Calculated properties

PBEsol gives the band of the C-C stretch of CH3 bonded to C (mixed with the C-C stretch of CH2 bonded to C and Si; one mode per cell) at the reacting site after the step O-H* + Si(nPr)(OMe)3 → O-Si(nPr)(OMe)2* + MeOH on OH-terminated amorphous SiO2 (4.1 OH nm⁻²) (cell area 1.5 nm²) (remark: not checked against measurements; one small patch, and a learned potential made the glass; another conformer than in r2SCAN+rVV10; the product may have lower forms; rough, from few k-points) a per-cell infrared absorption intensity summed over x and y in the surface plane of 6.6 km/mol.